Calculated properties

the reaction RuO4* → RuO3* + O* on Ru(0001) precovered with 5.9 O per nm², 1.02 nm² cell
functional: rev-vdW-DF2
remark: this method missed its lab check on clean surfaces' barriers; no saddle was found on the path; the clean surface's value is doubtful
peak energy shift ΔE_peak vs. the clean surface (proposed path, gas-referenced energies): 1.12 eV